DFT results

Formula	Space group	Functional	Enthalpy of formation [eV atom⁻¹]
Hg2BaCTe	P3m1	GGA-PBE	0.20